DFT results

Task: estimate the r²SCAN+U, scaled to measurement result for CaI2 (P-3m1, #164).
Answer: energy of Mn²⁺'s emission from r2SCAN+U 1.96 eV

Q: What does r²SCAN+U, scaled to measurement give for Mg2GaPN4 (Pmn21)?
A: The energy of Mn²⁺'s emission from r2SCAN+U is 1.91 eV.

Q: What does r²SCAN+U, scaled to measurement give for Sr2CaF6 (P-3m1)?
A: The energy of Mn²⁺'s emission from r2SCAN+U is 2.33 eV.

Task: estimate the r²SCAN+U, scaled to measurement result for ZnSbO2Cl (P2_1/m, #11).
Answer: energy of Mn²⁺'s emission from r2SCAN+U 1.85 eV

Task: estimate the r²SCAN+U, scaled to measurement result for wurtsalt ZnZrN2.
Answer: energy of Mn²⁺'s emission from r2SCAN+U 1.89 eV

Q: What does r²SCAN+U, scaled to measurement give for Ca3GeSi2O9 (P-1)?
A: The energy of Mn²⁺'s emission from r2SCAN+U is 1.98 eV.

Q: What does r²SCAN+U, scaled to measurement give for LuMg2SbO6 (R3, #146)?
A: The energy of Mn²⁺'s emission from r2SCAN+U is 1.82 eV.

Q: What does r²SCAN+U, scaled to measurement give for ilmenite-type MgSiO3?
A: The energy of Mn²⁺'s emission from r2SCAN+U is 1.77 eV.

Task: estimate the r²SCAN+U, scaled to measurement result for ordered Mg0.5Cd0.25Zn0.25Se (I-42m, #121).
Answer: energy of Mn²⁺'s emission from r2SCAN+U 2.27 eV

Task: estimate the r²SCAN+U, scaled to measurement result for CaPdTeO6 (P-31c, #163) (remark: relaxed in a mixed state, so perhaps too high).
Answer: energy of Mn²⁺'s emission from r2SCAN+U 2.52 eV

Task: estimate the r²SCAN+U, scaled to measurement result for (NH4)2Mg3(SO4)3(OH)2·2H2O (Cmc2_1, #36).
Answer: energy of Mn²⁺'s emission from r2SCAN+U 1.98 eV

Task: estimate the r²SCAN+U, scaled to measurement result for Ca2P2S6 (P2_1/c, #14).
Answer: energy of Mn²⁺'s emission from r2SCAN+U 1.63 eV

Task: estimate the r²SCAN+U, scaled to measurement result for Ca(SCN)2 (C2/c, #15).
Answer: energy of Mn²⁺'s emission from r2SCAN+U 1.78 eV

Q: What does r²SCAN+U, scaled to measurement give for spinel CdAl2O4 (Fd-3m)?
A: The energy of Mn²⁺'s emission from r2SCAN+U is 2.47 eV.

Q: What does r²SCAN+U, scaled to measurement give for Na2Cd3Cl8 (R-3m, #166)?
A: The energy of Mn²⁺'s emission from r2SCAN+U is 1.89 eV.

Q: What does r²SCAN+U, scaled to measurement give for CaSO4 (Cmcm)?
A: The energy of Mn²⁺'s emission from r2SCAN+U is 2.13 eV.

Q: What does r²SCAN+U, scaled to measurement give for rutile MgF2 (P42/mnm)?
A: The energy of Mn²⁺'s emission from r2SCAN+U is 2.05 eV.

Task: estimate the r²SCAN+U, scaled to measurement result for MgZr(BO3)2 (R-3).
Answer: energy of Mn²⁺'s emission from r2SCAN+U 1.92 eV

Q: What does r²SCAN+U, scaled to measurement give for CaSbS2Br (C2/m, #12)?
A: The energy of Mn²⁺'s emission from r2SCAN+U is 1.87 eV.

Task: estimate the r²SCAN+U, scaled to measurement result for SrTa4O11 (P6322).
Answer: energy of Mn²⁺'s emission from r2SCAN+U 2.08 eV

Task: estimate the r²SCAN+U, scaled to measurement result for MgGeTeO6 (P-31c, #163).
Answer: energy of Mn²⁺'s emission from r2SCAN+U 2.05 eV

Q: What does r²SCAN+U, scaled to measurement give for ordered Sr2.5Ca0.5AlO4F (Fmm2, #42)?
A: The energy of Mn²⁺'s emission from r2SCAN+U is 1.86 eV.

Q: What does r²SCAN+U, scaled to measurement give for ZnGeTeO6 (P312, #149)?
A: The energy of Mn²⁺'s emission from r2SCAN+U is 2.04 eV.

Task: estimate the r²SCAN+U, scaled to measurement result for TlCaBr3 (Pnma, #62).
Answer: energy of Mn²⁺'s emission from r2SCAN+U 2.16 eV

Task: estimate the r²SCAN+U, scaled to measurement result for CdBe2Se3 (Cmc2_1, #36).
Answer: energy of Mn²⁺'s emission from r2SCAN+U 2.23 eV

Q: What does r²SCAN+U, scaled to measurement give for MgCd2S3 (Cmc2_1, #36)?
A: The energy of Mn²⁺'s emission from r2SCAN+U is 2.33 eV.

Q: What does r²SCAN+U, scaled to measurement give for CdZn2S3 (Cc, #9)?
A: The energy of Mn²⁺'s emission from r2SCAN+U is 2.21 eV.

Task: estimate the r²SCAN+U, scaled to measurement result for petedunnite (CaZnSi2O6) (C2/c, #15) (ion: Mn2+).
Answer: energy of Mn²⁺'s emission from r2SCAN+U 1.766 eV

Q: What does r²SCAN+U, scaled to measurement give for Ca6ZrO8 (Fm-3m, #225)?
A: The energy of Mn²⁺'s emission from r2SCAN+U is 2.04 eV.

Task: estimate the r²SCAN+U, scaled to measurement result for ilmenite MgSnO3.
Answer: energy of Mn²⁺'s emission from r2SCAN+U 1.93 eV

Q: What does r²SCAN+U, scaled to measurement give for CaHf(BO3)2 (R-3, #148)?
A: The energy of Mn²⁺'s emission from r2SCAN+U is 2.28 eV.

Task: estimate the r²SCAN+U, scaled to measurement result for LiMg2AlSe4 (I-42m, #121).
Answer: energy of Mn²⁺'s emission from r2SCAN+U 2.36 eV